Calculated properties

Crystal  Symmetry  Functional  Computed onset above band gap [eV]  Onset of direct absorption at 10 per μm [eV]  Direct absorption at 589 nm [per μm]  Efficiency of an ideal solar cell 0.5 μm thick by direct absorption [%]
Al2AsP  I-42d  r2SCAN shifted to the HSE06 gap  1.42  4.03  0.00  0.9
Cs2AmF8  I4/mmm, #139  r2SCAN shifted to the HSE06 gap  0.16  2.83  0.00  8.1
Ca3Fe7Si6O24  P1  r2SCAN+U shifted to the HSE06 gap  0.30  4.04  0.00  4.5
Ba3Th2ZrAs6  C2/m, #12  r2SCAN+rVV10 shifted to the HSE06 gap  0.50  1.02  34  3.3